Calculated properties

We ran AMSET without the carriers' screening of phonons (r2SCAN's bands fitted to HSE06's, with spin-orbit coupling) on Sn₃As₄ (P4̄3m) (temperature: 900, bands: hse06, carriers: holes, doping: 19) and found that its hole POP scattering rate at 900 K (undoped crystal) is 36.0 per ps, its AMSET-predicted Seebeck coefficient α at n_h = 10¹⁹ cm⁻³ and T = 900 K is 541 μV/K and its ratio of the maximum p-type power factor along the best axis to the worst-axis power factor at the same carrier concentration (AMSET, 900 K) is 1.0.
We ran AMSET without the carriers' screening of phonons (r2SCAN's bands fitted to HSE06's, with spin-orbit coupling) on BiGeTe3 (P-31m) (temperature: 900, bands: hse06, carriers: holes, doping: 19) and found that its hole POP scattering rate at 900 K (undoped crystal) is 162.5 per ps.
When NaAlSn₅ (P1) (temperature: 900, bands: hse06, carriers: holes, doping: 19) is calculated with AMSET without the carriers' screening of phonons (r2SCAN's bands fitted to HSE06's, with spin-orbit coupling), the hole POP scattering rate at 900 K (undoped crystal) is 65.9 per ps and the AMSET-predicted Seebeck coefficient α at n_h = 10¹⁹ cm⁻³ and T = 900 K is 499 μV/K.
We ran AMSET without the carriers' screening of phonons (r2SCAN's bands fitted to HSE06's, with spin-orbit coupling) on Bi2GaAsTe6 (R3) (temperature: 900, bands: hse06, carriers: holes, doping: 19) and found that its hole POP scattering rate at 900 K (undoped crystal) is 138.2 per ps and its AMSET-predicted Seebeck coefficient α at n_h = 10¹⁹ cm⁻³ and T = 900 K is 150 μV/K.
When ScGeAsTe₄ (Pnma) (temperature: 900, bands: hse06, carriers: holes, doping: 19) is calculated with AMSET without the carriers' screening of phonons (r2SCAN's bands fitted to HSE06's, with spin-orbit coupling), the hole POP scattering rate at 900 K (undoped crystal) is 88.6 per ps and the AMSET-predicted Seebeck coefficient α at n_h = 10¹⁹ cm⁻³ and T = 900 K is 257 μV/K.